| Formula | Symmetry | System | Theory | Remark | Result |
|---|---|---|---|---|---|
| ZrRh5In4 | P4/mmm | - | GGA-PBEsol | - | E_form -0.53 eV per atom |
| tetragonal Sc3PdO | I4/mcm | (100) facet, t_film = 6.0 Å | GGA-PBEsol | - | electronic density of states near the Fermi level (within about 0.2 eV) 0.936 states/eV per atom |
| tetragonal Ti5AuIn4 | P4/mmm | - | r2SCAN+SOC | - | electronic density of states near the Fermi level (within about 0.2 eV) 0.793 states/eV per atom |
| triclinic PdAg2F5 | P-1 | V_Ag[0] center, 32-atom simulation cell, with respect to the elemental phases | r²SCAN | - | formation energy 0.70 eV |
| AlGeTe3 | - | Ga_Ge center in a sheet, on 1 of 4 sublattice sites | DFT-LDA | - | work function Φ 5.24 eV |
| Mg3La | - | (0001)-oriented film, thickness ~8 Å, Cd replacing the outermost La atoms | vdW-DF-cx | doubtful | electronic density of states near the Fermi level (within about 0.2 eV) 0.592 states/eV per atom |
| rhombohedral RbNa2AcI6 | R3 | V_Na[0] center (site 2 of 2), supercell of 30 atoms | r²SCAN | - | average outward displacement of the defect's nearest neighbors 0.039 Å; maximum host-atom displacement 2.362 Å |
| trigonal Mg2Cd2S3Te | P3m1 | - | HSE | - | unit cell dimension a 4.220 Å; unit cell dimension c 13.68 Å; crystallographic density D_x 3.913 g cm⁻³; average nearest-neighbor distance 2.541 Å; shortest interatomic contact 2.449 Å |
| orthorhombic Ta4NbV3C8 | Pmm2 | P_C center (site 4 of 6), on 1 of 16 sublattice sites | HSE | - | substitution energy 1.90 eV |
| VPd3 | Pm-3m | In substituting for V, 1 in 8 | r2SCAN+D3(BJ)-ATM | doubtful: it includes the strain energy of another functional's geometry | substitution energy -1.01 eV |
| AgC4N3 | Ima2 | B substituting for N (site 2 of 2), 16.7% B | evGW0@r2SCAN | doubtful | computed maximum gap around the Fermi energy 3.155 eV |
| tetragonal BaTiPt | P4/nmm | Ag_Pt center, on 1 of 8 sublattice sites | MS0 | doubtful: it includes the strain energy of another functional's geometry | substitution energy 2.31 eV |
| orthorhombic YIr2B2 | Fddd | (010) facet, t_film = 9.2 Å | HSE | - | electronic density of states near the Fermi level (within about 0.2 eV) 0.272 states/eV per atom |
| orthorhombic MgCd2Hg2Te5 | Imm2 | (010) facet, t_film = 9.2 Å | HISS | - | computed E_g 2.11 eV |
| triclinic BaLa8Ir4 | P-1 | - | HISS | - | electronic density of states near the Fermi level (within about 0.4 eV) 0.707 states/eV per atom |
| cubic Co3Al | Fm-3m | (110) facet, t_film = 7.9 Å | HSE | doubtful: the cells may be in different spin or electronic states, so their differences needn't come from the stated change | electronic density of states near the Fermi level (within about 0.2 eV) 0.118 states/eV per atom; degree of spin polarisation around E_F 72.42 %; largest local spin magnetic moment μ_spin 2.243 Bohr magnetons |
| tetragonal BaMnRhP2 | I-4m2 | Fe_Mn center, on 1 of 5 sublattice sites | HSEsol | - | electronic density of states near the Fermi level (within about 0.4 eV) 0.297 states/eV per atom |
| monoclinic Zr6MoAg | C2/m | (100) facet, t_film = 9.3 Å | DFT-LDA | doubtful: it includes the strain energy of another functional's geometry | surface energy per unit area 1.77 J m-2 |
| Cu7GaAl4 | P-1 | neutral Ga-on-Al antisite (next to 4 Al and 8 Cu), 24-atom cell | r2SCAN+D3(BJ)-ATM | - | electronic density of states near the Fermi level (within about 0.4 eV) 0.212 states/eV per atom |
| orthorhombic InGaNAs | Pmc2_1 | O_N center, on 1 of 8 sublattice sites | HSE | doubtful: it includes the strain energy of another functional's geometry | substitution energy -1.93 eV |
| hexagonal Mg2RhSn | P6_3/mmc | Pd_Rh center, on 1 of 8 sublattice sites | r²SCAN | - | unit cell dimension a 4.536 Å; unit cell dimension c 8.645 Å; average distance from the impurity site to the 11 nearest atoms 2.898 Å; volumetric strain based on volume per atom 0.293 % |
| monoclinic Mg2Hg6SeSTe6 | Pm | - | HSE | - | computed E_g 0.41 eV |
| tetragonal Ca6MgGa | I4/mmm | V_Mg[0] center, supercell of 32 atoms | r²SCAN | - | electronic density of states near the Fermi level (within about 0.4 eV) 0.840 states/eV per atom |
| Sc8Te7Se5 | P1 | - | r²SCAN | - | E_form -1.65 eV per atom |